| crystal | symmetry | case | method | largest shift of a host atom [Å] |
|---|---|---|---|---|
| La1 O6 Sr1 Ti2 | Pmn2_1, #31 | neutral Sr(La) defect, calculated in a cell of 40 atoms | r²SCAN | 0.120 |
| Mo4 S3 Se2 Te3 | Pm, #6 | neutral O(i) defect, calculated in a cell of 24 atoms | r2SCAN+rVV10 | 0.617 |
| Cu4 Ga1 Y1 | Cmmm, #65 | neutral Y(i) defect, calculated in a cell of 36 atoms | PBEsol | 1.985 |
| B1 Se1 Ta1 | R-3m, #166 | neutral Ta(i) defect, calculated in a cell of 24 atoms | r2SCAN+D3(BJ) | 0.083 |
| Cu2 Sc5 | C2/c, #15 | neutral Cu(i) defect, calculated in a cell of 28 atoms | r²SCAN | 0.517 |
| KCuS | P63/mmc | neutral Cu interstitial, 24-atom cell | r²SCAN | 0.521 |
| F6 Na2 Th1 | P321, #150 | neutral H(i) defect, calculated in a cell of 27 atoms | r²SCAN | 0.784 |
| Hf2 S3 Se3 Zr1 | P31m, #157 | neutral Cu(i) defect, calculated in a cell of 27 atoms | r2SCAN+D3(BJ) | 0.076 |